According to PBEsol, HFeOSe [Pm, No. 6] (-3% biaxial strain in the (010) plane) has a net magnetic moment μ of 0.02 μB/atom.

According to r²SCAN, Mn4As3 [C2/m] (remark: not the ground state) has a net magnetic moment μ of 2.21 μB/atom.

According to HSE06, BaRuF6 [R-3m] has a net magnetic moment μ of 0.25 μB/atom.

According to r²SCAN, spinel MgTi₂O₄ has a net magnetic moment μ of 0.27 μB/atom.

At the LDA level, ZrV2Te4 [C2/m] shows a net magnetic moment μ of 0.00 μB/atom.

According to r²SCAN, Li₂MnGeSe₄ [I4̄2m, No. 121] (spins parallel) has a net magnetic moment μ of 0.62 μB/atom.

According to WC, CoCu₃ [Pm3̄m, No. 221] (spins parallel) has a net magnetic moment μ of 0.31 μB/atom.

According to PBEsol, Co₃Rh₅ [P4/mmm, No. 123] (on the lattice of Co3Pt5) has a net magnetic moment μ of 0.83 μB/atom.

According to PBEsol, RhPd₃ [Pmmm, No. 47] (remark: doubtful) has a net magnetic moment μ of 0.19 μB/atom.

According to PBEsol+SOC, Fe₇Co₂Al₃ [C2/m, No. 12] has a net magnetic moment μ of 1.32 μB/atom.

At the PBEsol level, Ra2LaOsO6 [Fm-3m] (+3% biaxial strain in the (001) plane, other dimensions held) shows a net magnetic moment μ of 0.29 μB/atom.

At the BLYP level, V₂Ti₂O₇ [Fd3̄m, No. 227] (on the lattice of Al2Ti2O7) shows a net magnetic moment μ of 0.36 μB/atom.

According to SOGGA, FeO2I [C2/m] has a net magnetic moment μ of 0.00 μB/atom.

According to r²SCAN, In2CoNi9 [P4/mmm] has a net magnetic moment μ of 0.53 μB/atom.

According to MVS, Ta₃Cr₄ [I4/mmm, No. 139] (on the lattice of Ta3Nb4) has a net magnetic moment μ of 1.10 μB/atom.

At the HSE06 level, Gd₄BiSbN₄ [P4/mmm, No. 123] shows a net magnetic moment μ of 2.45 μB/atom.

According to HSE06, FePdNi [C2/m] (remark: doubtful: it relaxed to a cell whose proportions differ from the given one's by over 8%) has a net magnetic moment μ of 1.53 μB/atom.

At the PBEsol+SOC level, KNdSe₂ [R3̄m, No. 166] shows a net magnetic moment μ of 0.74 μB/atom.

At the optPBE-vdW level, MnS₂ [P6₃mc, No. 186] (-1.2% biaxial strain in the (0001) plane) shows a net magnetic moment μ of 0.97 μB/atom.

At the PBEsol level, NaLiCuF₆ [P3̄1m, No. 162] shows a net magnetic moment μ of 0.20 μB/atom.

At the PBEsol level, Mn3Fe3Co2Ni2 [P4mm] (remark: doubtful) shows a net magnetic moment μ of 0.83 μB/atom.

According to r²SCAN, Sr2FeO3H [Immm] has a net magnetic moment μ of 0.58 μB/atom.

In experiments on unstrained NpNi2 (cubic Laves phase (MgCu2 type), Fd-3m), the saturation moment per atom is 0.333 μB (magnetization). At the r²SCAN level, NpNi₂ [R3̄m, No. 166] (+1.5% uniaxial strain along [0001]) shows a net magnetic moment μ of 0.00 μB/atom.

At the rMS-RPBEl level, CoPtAgCu [Pmm2, No. 25] shows a net magnetic moment μ of 0.56 μB/atom.

According to r²SCAN, SrMnGa [P4/nmm, No. 129] has a net magnetic moment μ of 1.28 μB/atom.

According to PBEsol+U, BaMn₂F₆ [P3̄1m, No. 162] (spins parallel) has a net magnetic moment μ of 1.11 μB/atom.

At the LDA level, NpS [Fm-3m] (+2.4% biaxial strain in the (001) plane) shows a net magnetic moment μ of 1.91 μB/atom.

At the HSE06 level, Pt2NiAgCo8 [P2/m] shows a net magnetic moment μ of 1.51 μB/atom.

According to r²SCAN, WCoFe₆ [Fmmm, No. 69] has a net magnetic moment μ of 1.76 μB/atom.

At the r²SCAN level, FeNi8Cu2 [C2/m] shows a net magnetic moment μ of 0.73 μB/atom.

According to PBEsol, CuAl₂O₄ [Fd3̄m, No. 227] (at 9 GPa) has a net magnetic moment μ of 0.14 μB/atom.

According to r²SCAN, VCu3 [P63/mmc] (remark: not the ground state) has a net magnetic moment μ of 0.64 μB/atom.